DFT results

Hf2ZrTiO8 (Pm), neutral O vacancy (next to 1 Ti), 24-atom cell | DFT (PBEsol) | maximum displacement of a host atom from its unrelaxed position 0.183 Å
trigonal ordered In₀.₇₅Ga₀.₂₅Se (P3m1), neutral hydrogen interstitial, supercell of 32 atoms | PBE+D3(BJ) | maximum displacement of a host atom from its unrelaxed position 0.330 Å
Ca6MnN5 (P63/mcm), neutral Ca interstitial, 24-atom cell | DFT (PBEsol) | maximum displacement of a host atom from its unrelaxed position 2.014 Å
monoclinic yttrium orthoniobate (P2₁), neutral copper interstitial, supercell of 24 atoms | DFT (PBE) | maximum displacement of a host atom from its unrelaxed position 0.315 Å
trigonal Te (P3121), neutral Te interstitial, 27-atom cell | PBE+D3(BJ) | maximum displacement of a host atom from its unrelaxed position 0.862 Å
hexagonal ordered AlSe₀.₅S₀.₅ (P6̄m2), neutral interstitial selenium, supercell of 32 atoms | PBE+D3(BJ) | maximum displacement of a host atom from its unrelaxed position 0.873 Å
Re2AlB2 (Cmmm), neutral B vacancy, 25-atom cell | DFT (LDA) | maximum displacement of a host atom from its unrelaxed position 0.105 Å
epsilon-FeSi-type nickel monosilicide, neutral nitrogen interstitial, supercell of 32 atoms | DFT (PBEsol) | maximum displacement of a host atom from its unrelaxed position 0.579 Å